DFT results

Within harmonic transition-state theory on r2SCAN+rVV10//rev-vdW-DF2, the reaction Mo(CH2CHCH2)Cp(CO)2* → Mo(CH2CHCH2)(CO)2* + (Cp)* on Mo(321) precovered with 1.8 (Cp) per nm² (supercell area of 1.67 nm²) (remark: the same calculation in rev-vdW-DF2 missed its lab check on clean surfaces' barriers; an adsorbate's ring lies on the surface, and has nearly left its metal; it may split as it lands; the barrier may be far too high, as the path may not begin at the reactant's lowest pose; a lower path, on which other bonds change too, may exist; only an estimate, as no saddle converged; may be too fast, as any rise to the separated fragments isn't counted) is found to have a log10 of the forward rate constant in s⁻¹ at 200 °C of -40.8, a log10 of the forward rate constant in s⁻¹ at 300 °C of -31.0 and a log10 of the forward rate constant in s⁻¹ at 400 °C of -24.0.
Within harmonic transition-state theory on optB88-vdW//rev-vdW-DF2, the reaction Ir(MeCp)(chd)* + O* → Ir(cyclo[CH2CHCHCHCHCH])(MeCp)* + OH* on Ir(100) (chd: 1,3-cyclohexadiene) (remark: the same calculation in rev-vdW-DF2 missed its lab check on barriers; an adsorbate's ring lies on the surface, and has nearly left its metal; DFT didn't follow the whole path) is found to have a log10(k_f/s⁻¹) at 200 °C, per site at unit coverages of 6.4, a log10(k_f/s⁻¹) at 300 °C, per site at unit coverages of 7.4 and a log10(k_f/s⁻¹) at 400 °C, per site at unit coverages of 8.2.
the reaction Rh(EtCp)(chd)* → Rh(EtCp)* + chd* on Rh(111) precovered with 7.6 O per nm² (1.57 nm² cell, chd: 1,3-cyclohexadiene) was studied in harmonic transition-state theory on rev-vdW-DF2 (remark: this method missed its lab check on clean surfaces' barriers; the layer rearranges into a lower form than its reference; includes a transfer of charge that depends on the cell, and is probably overstated; the layer has a lower arrangement that the search missed; counts from the reactant's rearranged layer; the top may be too high, as its layer is in a higher form than the reactant's; the search may have missed a lower arrangement of the layer; DFT didn't follow the whole path; may be too fast, as any rise to the separated fragments isn't counted), where its log10 of the forward rate constant in s⁻¹ at 200 °C equals 2.4, its log10 of the forward rate constant in s⁻¹ at 300 °C equals 4.1 and its log10 of the forward rate constant in s⁻¹ at 400 °C equals 5.3.
Within harmonic transition-state theory on r2SCAN+rVV10//rev-vdW-DF2, the reaction Ru(EtCp)(dmpd)* → Ru(EtCp)* + dmpd* on Ru(0001) precovered with 7.5 CO per nm² (1.59 nm² cell, dmpd: 2,4-dimethylpentadienyl) (remark: the same calculation in rev-vdW-DF2 missed its lab check on clean surfaces' barriers; the barrier may be too high, as the path starts above the reactants' lowest state; DFT didn't follow the whole path; may be too fast, as any rise to the separated fragments isn't counted) is found to have a log10 of the forward rate constant in s⁻¹ at 200 °C of -3.9, a log10 of the forward rate constant in s⁻¹ at 300 °C of -1.1 and a log10 of the forward rate constant in s⁻¹ at 400 °C of 0.9.